Formula  Space group  Case  Method  Remark  Result
MoSeTe  -  two-dimensional crystal, two layers, turned 180°, Se over Mo  DFT (PBEsol)  doubtful  ionisation energy 4.3 eV
Mg$_{2}$STe  R3m  -  PBE+D3(BJ)  doubtful: it includes the strain energy of another functional's geometry  formation energy -1.1 eV/atom